DFT (LDA) run on CoNiGe4 in R-3m finished: electronic density of states near the Fermi level (within about 0.4 eV) = 0.342 states/eV per atom
revPBE run on Ga2NP in P3m1 finished: electronic density of states near the Fermi level (within about 0.4 eV) = 0.071 states/eV per atom
DFT (LDA) run on WC-type TaC finished: electronic density of states near the Fermi level (within about 0.4 eV) = 0.754 states/eV per atom
DFT (LDA) run on fcc Ag (remark: doubtful) finished: electronic density of states near the Fermi level (within about 0.4 eV) = 0.275 states/eV per atom
DFT-PBE run on Al3Sn in I4/mmm finished: electronic density of states near the Fermi level (within about 0.4 eV) = 0.431 states/eV per atom
DFT-PBEsol run on LiAl3 in I4/mmm finished: electronic density of states near the Fermi level (within about 0.4 eV) = 0.344 states/eV per atom
WC run on TaNbAsP in Pm, 2 + 2 superlattice finished: electronic density of states near the Fermi level (within about 0.4 eV) = 0.245 states/eV per atom
DFT (r2SCAN) run on CoNi3Si8 in C2/m finished: electronic density of states near the Fermi level (within about 0.4 eV) = 0.154 states/eV per atom